Calculated properties

[harmonic transition-state theory on RPBE//rev-vdW-DF2] CH2CH* → C2H2* + H* on Co/Si-terminated CoSi2(110): log10 of the rate constant of the forward reaction in s⁻¹ at 200 °C = 5.4, log10 of the rate constant of the forward reaction in s⁻¹ at 300 °C = 6.7, log10 of the rate constant of the forward reaction in s⁻¹ at 400 °C = 7.6, base-10 logarithm of the per-site reverse rate constant in s⁻¹ at 300 °C and unit coverages = 8.0
[harmonic transition-state theory on rev-vdW-DF2] reaction Ti(C2H5)CpCl2* → TiCpCl2* + C2H5* on Al-terminated γ-TiAl(110) (remark: this method missed its lab check on barriers; the program warned about an electronic state): log10 of the rate constant of the forward reaction in s⁻¹ at 200 °C = 6.4, log10 of the rate constant of the forward reaction in s⁻¹ at 300 °C = 7.7, log10 of the rate constant of the forward reaction in s⁻¹ at 400 °C = 8.7, base-10 logarithm of the per-site reverse rate constant in s⁻¹ at 300 °C and unit coverages = 2.2
[harmonic transition-state theory on optB88-vdW//rev-vdW-DF2] loss of one F atom from adsorbed AlHF2 to the Ir(111) surface, leaving AlHF* and F* (remark: the same calculation in rev-vdW-DF2 missed its lab check on barriers; a bond is so stretched that an adsorbate may be little more than its pieces; no saddle was found on the path): log10 of the rate constant of the forward reaction in s⁻¹ at 200 °C = 0.6, log10 of the rate constant of the forward reaction in s⁻¹ at 300 °C = 2.9, log10 of the rate constant of the forward reaction in s⁻¹ at 400 °C = 4.5
[harmonic transition-state theory on r2SCAN+rVV10//rev-vdW-DF2] reaction RuH2(PF3)4* + H* → RuH(PF3)4* + H2* on Al-terminated RuAl(100) precovered with 13.6 H per nm², 1.61 nm² cell (remark: the same calculation in rev-vdW-DF2 missed its lab check on clean surfaces' barriers; an adsorbed state may be short-lived; it may split as it lands; may be too fast, as any rise to the separated fragments isn't counted): log10 of the forward rate constant in site⁻¹ s⁻¹ at 200 °C and unit coverages = 10.0, log10 of the forward rate constant in site⁻¹ s⁻¹ at 300 °C and unit coverages = 10.5, log10 of the forward rate constant in site⁻¹ s⁻¹ at 400 °C and unit coverages = 10.9
[harmonic transition-state theory on optB88-vdW//rev-vdW-DF2] elementary step SiH2I2* → SiH2I* + I* on δ-phase Ni2Si(100) in the b < a < c axis setting (Ni termination) with Cl pre-adsorbed at 5.7 per nm², 1.05 nm² cell (remark: the same calculation in rev-vdW-DF2 missed its lab check on clean surfaces' barriers; an adsorbed state may be short-lived; it may split as it lands): log10 of the rate constant of the forward reaction in s⁻¹ at 200 °C = 8.0, log10 of the rate constant of the forward reaction in s⁻¹ at 300 °C = 8.7, log10 of the rate constant of the forward reaction in s⁻¹ at 400 °C = 9.2
[harmonic transition-state theory on optB88-vdW//rev-vdW-DF2] the reaction MoCp2* + H* → Mo(Cp)* + CpH* on Si-terminated hexagonal MoSi2(10-11) (remark: the same calculation in rev-vdW-DF2 missed its lab check on barriers; the surface itself rearranges; the path may rise further; only an estimate, as no saddle converged): log10 of the forward rate constant in site⁻¹ s⁻¹ at 200 °C and unit coverages = -1.3, log10 of the forward rate constant in site⁻¹ s⁻¹ at 300 °C and unit coverages = 1.4, log10 of the forward rate constant in site⁻¹ s⁻¹ at 400 °C and unit coverages = 3.2
[harmonic transition-state theory on rev-vdW-DF2] H transfer from adsorbed Mo(N(CH3)2)4 to the surface to form Mo(CH3NCH2)(N(CH3)2)3* + H* on Mo(110) already covered with 14.3 Al atoms/nm², 1.75 nm² cell (remark: this method missed its lab check on clean surfaces' barriers; the barrier may be too high, as the path starts above the reactants' lowest state; may be too fast, as any rise to the separated fragments isn't counted): log10 of the rate constant of the forward reaction in s⁻¹ at 200 °C = 4.6, log10 of the rate constant of the forward reaction in s⁻¹ at 300 °C = 6.0, log10 of the rate constant of the forward reaction in s⁻¹ at 400 °C = 7.0, log10 of the fraction of gas-phase collisions with the surface that lead to reaction at 300 °C = -3.2
[harmonic transition-state theory on rev-vdW-DF2] bond scission in adsorbed SiClOCH(CH3)2 yielding SiOCH(CH3)2* + Cl* on the Si/Ti-terminated (131) plane of the C54 polymorph of TiSi2 (Miller indices for a < b < c) (remark: this method missed its lab check on barriers; no saddle, and the path may rise further): log10 of the rate constant of the forward reaction in s⁻¹ at 200 °C = 12.2, log10 of the rate constant of the forward reaction in s⁻¹ at 300 °C = 12.3, log10 of the rate constant of the forward reaction in s⁻¹ at 400 °C = 12.3, base-10 logarithm of the per-site reverse rate constant in s⁻¹ at 300 °C and unit coverages = 7.0
[harmonic transition-state theory on optB88-vdW//rev-vdW-DF2] reaction Si2Cl6* → 2 SiCl3* on Si-terminated NiSi2(111) precovered with 5.2 CO per nm², 1.15 nm² cell (remark: the same calculation in rev-vdW-DF2 missed its lab check on clean surfaces' barriers; only an estimate, as no saddle converged; may be too fast, as any rise to the separated fragments isn't counted): log10 of the rate constant of the forward reaction in s⁻¹ at 200 °C = -0.2, log10 of the rate constant of the forward reaction in s⁻¹ at 300 °C = 1.9, log10 of the rate constant of the forward reaction in s⁻¹ at 400 °C = 3.4, log10 of the reactive sticking coefficient at 300 °C, neglecting site blocking by the layer = -8.1
[harmonic transition-state theory on optB88-vdW//rev-vdW-DF2] SiHI2* → SiI2* + H* on Si/Ti-terminated Ti5Si3(0001) (remark: the same calculation in rev-vdW-DF2 missed its lab check on barriers; the program warned about an electronic state): log10 of the rate constant of the forward reaction in s⁻¹ at 200 °C = 10.1, log10 of the rate constant of the forward reaction in s⁻¹ at 300 °C = 10.7, log10 of the rate constant of the forward reaction in s⁻¹ at 400 °C = 11.1, base-10 logarithm of the per-site reverse rate constant in s⁻¹ at 300 °C and unit coverages = 2.4
[harmonic transition-state theory on rev-vdW-DF2] the reaction AlHI2* → AlI2* + H* on Al/Cu-terminated θ-CuAl2(101) (remark: this method missed its lab check on barriers): log10 of the rate constant of the forward reaction in s⁻¹ at 200 °C = 10.0, log10 of the rate constant of the forward reaction in s⁻¹ at 300 °C = 10.4, log10 of the rate constant of the forward reaction in s⁻¹ at 400 °C = 10.8, base-10 logarithm of the per-site reverse rate constant in s⁻¹ at 300 °C and unit coverages = 10.0, log10 of the fraction of gas-phase collisions with the surface that lead to reaction at 300 °C = 0.0
[harmonic transition-state theory on rev-vdW-DF2] reaction of adsorbed AlH2 with adsorbed CuCl to form adsorbed AlH2Cl and an adsorbed copper atom on Al/Cu-terminated η2-CuAl(001), with cell axes ordered b < c < a (remark: this method missed its lab check on barriers; the saddle is only one stage's, and another may be higher; DFT didn't follow the whole path): log10 of the forward rate constant in site⁻¹ s⁻¹ at 200 °C and unit coverages = 9.1, log10 of the forward rate constant in site⁻¹ s⁻¹ at 300 °C and unit coverages = 9.7, log10 of the forward rate constant in site⁻¹ s⁻¹ at 400 °C and unit coverages = 10.1, base-10 logarithm of the per-site reverse rate constant in s⁻¹ at 300 °C and unit coverages = 11.3
[harmonic transition-state theory on optB88-vdW//rev-vdW-DF2] the reaction SiH2Cl2* → SiH2Cl* + Cl* on Si-terminated tetragonal WSi2(112) precovered with 8.0 Cl per nm², 1.24 nm² cell (remark: the same calculation in rev-vdW-DF2 missed its lab check on clean surfaces' barriers; the surface itself rearranges; the layer rearranges into a lower form than its reference; the layer has a lower arrangement that the search missed; the barrier may be too high, as the path starts above the reactants' lowest state; counts from the reactant's rearranged layer; the top may be too high, as its layer is in a higher form than the reactant's; may include a further rebuilding of the surface): log10 of the rate constant of the forward reaction in s⁻¹ at 200 °C = -11.4, log10 of the rate constant of the forward reaction in s⁻¹ at 300 °C = -7.3, log10 of the rate constant of the forward reaction in s⁻¹ at 400 °C = -4.4
[harmonic transition-state theory on r2SCAN+rVV10//rev-vdW-DF2] the reaction ScCp2Cl* → ScCpCl* + (Cp)* on Al/Sc-terminated Al3Sc(111) precovered with 5.4 C2H5 per nm², 2.03 nm² cell (remark: the same calculation in rev-vdW-DF2 missed its lab check on clean surfaces' barriers; the layer rearranges into a higher form than its reference, and a lower one may exist; may be too fast, as any rise to the separated fragments isn't counted; DFT didn't follow the whole path): log10 of the rate constant of the forward reaction in s⁻¹ at 200 °C = -18.1, log10 of the rate constant of the forward reaction in s⁻¹ at 300 °C = -12.7, log10 of the rate constant of the forward reaction in s⁻¹ at 400 °C = -8.9, log10 of the reactive sticking coefficient at 300 °C, neglecting site blocking by the layer = -24.3
[harmonic transition-state theory on RPBE//rev-vdW-DF2] CH3Cl* → CH3* + Cl* on Hf/N-terminated HfN(100): log10 of the rate constant of the forward reaction in s⁻¹ at 200 °C = 12.1, log10 of the rate constant of the forward reaction in s⁻¹ at 300 °C = 12.2, log10 of the rate constant of the forward reaction in s⁻¹ at 400 °C = 12.4, base-10 logarithm of the per-site reverse rate constant in s⁻¹ at 300 °C and unit coverages = -15.1, log10 of the fraction of gas-phase collisions with the surface that lead to reaction at 300 °C = -3.1
[harmonic transition-state theory on r2SCAN+rVV10//rev-vdW-DF2] reaction Ru(acac)2(CO)2* → Ru(CH3C(O)CHC(CH2)O)(acac)(CO)2* + H* on Ru(10-15) precovered with 5.9 CO per nm², 1.69 nm² cell, acac: acetylacetonate (remark: the same calculation in rev-vdW-DF2 missed its lab check on clean surfaces' barriers; may be too fast, as any rise to the separated fragments isn't counted): log10 of the rate constant of the forward reaction in s⁻¹ at 200 °C = 6.4, log10 of the rate constant of the forward reaction in s⁻¹ at 300 °C = 7.4, log10 of the rate constant of the forward reaction in s⁻¹ at 400 °C = 8.1
[harmonic transition-state theory on r2SCAN+rVV10//rev-vdW-DF2] the reaction ZrF4* + SiCl3* → ZrF3* + SiCl3F* on Si-terminated ZrSi2(021) (axes c < a < b) (remark: the same calculation in rev-vdW-DF2 missed its lab check on barriers; further bonds break past the saddle): log10 of the forward rate constant in site⁻¹ s⁻¹ at 200 °C and unit coverages = -0.1, log10 of the forward rate constant in site⁻¹ s⁻¹ at 300 °C and unit coverages = 2.3, log10 of the forward rate constant in site⁻¹ s⁻¹ at 400 °C and unit coverages = 3.9, base-10 logarithm of the per-site reverse rate constant in s⁻¹ at 300 °C and unit coverages = 9.2
[harmonic transition-state theory on RPBE//rev-vdW-DF2] the reaction Ni(CH2CHCH2)(Cp)* → Ni(CH2CHCH)(Cp)* + H* on Ni/Si-terminated NiSi(111) precovered with 2.6 N(CH3)2 per nm², 1.16 nm² cell (remark: the layer rearranges into a higher form than its reference, and a lower one may exist; the barrier may be too low, as DFT didn't follow the whole path; may be too fast, as any rise to the separated fragments isn't counted; the reactant is unbound in this method, so this means little): log10 of the rate constant of the forward reaction in s⁻¹ at 200 °C = 3.2, log10 of the rate constant of the forward reaction in s⁻¹ at 300 °C = 4.9, log10 of the rate constant of the forward reaction in s⁻¹ at 400 °C = 6.2
[harmonic transition-state theory on rev-vdW-DF2] dissociation of SiH3N(CH3)2* into SiH2N(CH3)2* and H* on the Si-terminated NbSi2(10-12) surface precovered with 13.7 Si atoms/nm², 1.53 nm² cell (remark: this method missed its lab check on clean surfaces' barriers; the surface itself rearranges; the layer has a lower arrangement that the search missed; the barrier may be too high, as the path starts above the reactants' lowest state; may be too fast, as any rise to the separated fragments isn't counted): log10 of the rate constant of the forward reaction in s⁻¹ at 200 °C = 4.4, log10 of the rate constant of the forward reaction in s⁻¹ at 300 °C = 6.0, log10 of the rate constant of the forward reaction in s⁻¹ at 400 °C = 7.0
[harmonic transition-state theory on rev-vdW-DF2] AlH(CH3)* splitting into AlH* and CH3* on the (110) facet of D0₂₃-ZrAl3, Al-terminated (remark: this method missed its lab check on barriers): log10 of the rate constant of the forward reaction in s⁻¹ at 200 °C = 6.9, log10 of the rate constant of the forward reaction in s⁻¹ at 300 °C = 7.9, log10 of the rate constant of the forward reaction in s⁻¹ at 400 °C = 8.6, base-10 logarithm of the per-site reverse rate constant in s⁻¹ at 300 °C and unit coverages = 10.8
[harmonic transition-state theory on optB88-vdW//rev-vdW-DF2] reaction Rh(CH2CHCHCH2)(Cp)* → Rh(CH2CHCHCH)(Cp)* + H* on Rh(100) (remark: the same calculation in rev-vdW-DF2 missed its lab check on barriers; an adsorbate's ring lies on the surface, and has nearly left its metal; it probably has a faster way to split): log10 of the rate constant of the forward reaction in s⁻¹ at 200 °C = 5.8, log10 of the rate constant of the forward reaction in s⁻¹ at 300 °C = 7.1, log10 of the rate constant of the forward reaction in s⁻¹ at 400 °C = 8.0, base-10 logarithm of the per-site reverse rate constant in s⁻¹ at 300 °C and unit coverages = 3.7
[harmonic transition-state theory on rev-vdW-DF2] reaction dmap* → CH3N(CH3)CH2C(CH3)O* + H* on Al/Ni-terminated NiAl(110) precovered with 6.4 O per nm², 0.94 nm² cell, dmap: 1-dimethylamino-2-propoxide (remark: this method missed its lab check on clean surfaces' barriers; the barrier may be too high, as the path starts above the reactants' lowest state; the surface itself rearranges; the search may have missed a lower arrangement of the layer): log10 of the rate constant of the forward reaction in s⁻¹ at 200 °C = 0.4, log10 of the rate constant of the forward reaction in s⁻¹ at 300 °C = 2.8, log10 of the rate constant of the forward reaction in s⁻¹ at 400 °C = 4.6
[harmonic transition-state theory on r2SCAN+rVV10//rev-vdW-DF2] dissociation of adsorbed Co(CH2CHCH2)(CO)3 into adsorbed Co(CH2CHCH2)(CO)2 and CO on the Co/Si-terminated CoSi(100) surface bearing 5.1 I atoms per nm², 1.56 nm² cell (remark: the same calculation in rev-vdW-DF2 missed its lab check on clean surfaces' barriers; the slab's lower magnetic state isn't used; may be too fast, as any rise to the separated fragments isn't counted): log10 of the rate constant of the forward reaction in s⁻¹ at 200 °C = -8.3, log10 of the rate constant of the forward reaction in s⁻¹ at 300 °C = -5.1, log10 of the rate constant of the forward reaction in s⁻¹ at 400 °C = -2.8, log10 of the reactive sticking coefficient at 300 °C, neglecting site blocking by the layer = -18.8
[harmonic transition-state theory on optB88-vdW//rev-vdW-DF2] the reaction CNH2* → CNH* + H* on Si-terminated Mo5Si3(110) (remark: the same calculation in rev-vdW-DF2 missed its lab check on barriers): log10 of the rate constant of the forward reaction in s⁻¹ at 200 °C = -2.2, log10 of the rate constant of the forward reaction in s⁻¹ at 300 °C = 0.4, log10 of the rate constant of the forward reaction in s⁻¹ at 400 °C = 2.2, base-10 logarithm of the per-site reverse rate constant in s⁻¹ at 300 °C and unit coverages = 2.6
[harmonic transition-state theory on r2SCAN+rVV10//rev-vdW-DF2] the reaction SiH4* → SiH3* + H* on Si-terminated TaSi2(10-12) precovered with 17.7 Ta per nm², 1.53 nm² cell (remark: the same calculation in rev-vdW-DF2 missed its lab check on clean surfaces' barriers; an adsorbed state may be short-lived; it may split as it lands; the layer has a lower arrangement that the search missed): log10 of the rate constant of the forward reaction in s⁻¹ at 200 °C = 13.0, log10 of the rate constant of the forward reaction in s⁻¹ at 300 °C = 13.1, log10 of the rate constant of the forward reaction in s⁻¹ at 400 °C = 13.1
[harmonic transition-state theory on rev-vdW-DF2] splitting of CH3N(CH)CH2* into CH3NCH2* and CH* on the Ni2Al3(10-11) surface with aluminum as the outermost layer (remark: this method missed its lab check on barriers): log10 of the rate constant of the forward reaction in s⁻¹ at 200 °C = 3.5, log10 of the rate constant of the forward reaction in s⁻¹ at 300 °C = 5.3, log10 of the rate constant of the forward reaction in s⁻¹ at 400 °C = 6.6, base-10 logarithm of the per-site reverse rate constant in s⁻¹ at 300 °C and unit coverages = -8.2
[harmonic transition-state theory on RPBE//rev-vdW-DF2] reaction CCCC* → 2 C2* on Sc/Si-terminated ScSi(010) (axes c < a < b): log10 of the rate constant of the forward reaction in s⁻¹ at 200 °C = 1.7, log10 of the rate constant of the forward reaction in s⁻¹ at 300 °C = 3.5, log10 of the rate constant of the forward reaction in s⁻¹ at 400 °C = 4.8, base-10 logarithm of the per-site reverse rate constant in s⁻¹ at 300 °C and unit coverages = 2.4
[harmonic transition-state theory on r2SCAN+rVV10//rev-vdW-DF2] Pt(CH3)2(CO)2* + O* → Pt(CH3)2(CO)* + CO2* on Pt(111) (remark: the same calculation in rev-vdW-DF2 missed its lab check on barriers): log10 of the forward rate constant in site⁻¹ s⁻¹ at 200 °C and unit coverages = 2.2, log10 of the forward rate constant in site⁻¹ s⁻¹ at 300 °C and unit coverages = 4.1, log10 of the forward rate constant in site⁻¹ s⁻¹ at 400 °C and unit coverages = 5.4, base-10 logarithm of the per-site reverse rate constant in s⁻¹ at 300 °C and unit coverages = -0.2
[harmonic transition-state theory on r2SCAN+rVV10//rev-vdW-DF2] surface reaction Mo(PF3)2(ads) → Mo(PF3)(ads) + PF3(ads) on Mo/N-terminated β-Mo2N(001) (remark: the same calculation in rev-vdW-DF2 missed its lab check on barriers; the barrier may be far too high, as the path may not begin at the reactant's lowest pose; no saddle, as the path falls straight to the products): log10 of the rate constant of the forward reaction in s⁻¹ at 200 °C = 3.2, log10 of the rate constant of the forward reaction in s⁻¹ at 300 °C = 4.9, log10 of the rate constant of the forward reaction in s⁻¹ at 400 °C = 6.2, base-10 logarithm of the per-site reverse rate constant in s⁻¹ at 300 °C and unit coverages = 8.2
[harmonic transition-state theory on optB88-vdW//rev-vdW-DF2] loss of one H atom from adsorbed SiHC(CH3)(NCH3)2 to the Co(0001) surface, leaving SiC(CH3)(NCH3)2* and H* (remark: the same calculation in rev-vdW-DF2 missed its lab check on barriers): log10 of the rate constant of the forward reaction in s⁻¹ at 200 °C = 12.5, log10 of the rate constant of the forward reaction in s⁻¹ at 300 °C = 12.6, log10 of the rate constant of the forward reaction in s⁻¹ at 400 °C = 12.7, base-10 logarithm of the per-site reverse rate constant in s⁻¹ at 300 °C and unit coverages = 5.5
[harmonic transition-state theory on rev-vdW-DF2] Cp abstraction from adsorbed AlH2Cp, giving adsorbed AlH2 and adsorbed Cp, on Al/Rh-terminated RhAl(110) (remark: this method missed its lab check on barriers; an adsorbate's ring lies on the surface, and has nearly left its metal): log10 of the rate constant of the forward reaction in s⁻¹ at 200 °C = 9.9, log10 of the rate constant of the forward reaction in s⁻¹ at 300 °C = 10.6, log10 of the rate constant of the forward reaction in s⁻¹ at 400 °C = 11.0
[harmonic transition-state theory on optB88-vdW//rev-vdW-DF2] W(CH3)Br4* → WBr4* + CH3* on W(110) (remark: the same calculation in rev-vdW-DF2 missed its lab check on barriers; the saddle has no imaginary mode on a rigid slab; further bonds break past the saddle): log10 of the rate constant of the forward reaction in s⁻¹ at 200 °C = 12.1, log10 of the rate constant of the forward reaction in s⁻¹ at 300 °C = 12.1, log10 of the rate constant of the forward reaction in s⁻¹ at 400 °C = 12.2